Computed values

Formula & Theory & Remark & Result \\
\hline
amorphous Si14Ge5Te45S36 & r2SCAN+rVV10 & a learned potential made the glass & density (d) 3.948 g/cc; modulus of elasticity 15.8 GPa; mean coordination 2.45; average bond length 2.419 Å; formation energy per atom -0.239 eV per atom \\
amorphous Si$_{0.59}$B$_{0.41}$O$_{1.638}$N$_{0.105}$ & r2SCAN+rVV10 & a learned potential made the glass & density (d) 2.123 g/cc; modulus of elasticity 53.7 GPa; average cation coordination number 3.58; average bond length 1.541 Å; formation energy per atom -2.68 eV per atom \\
amorphous Si55N31C14 at 2.762 g/cm³ & r2SCAN with HSE06's shift & a learned potential made the glass; this method failed a lab check: refractive index & index of refraction at 633 nm 2.899 \\
amorphous 81ZnO·15.5Al$_{2}$O$_{3}$·3.6In$_{2}$O$_{3}$ & r2SCAN with HSE06's shift & a learned potential made the glass & index of refraction at 633 nm 1.900 \\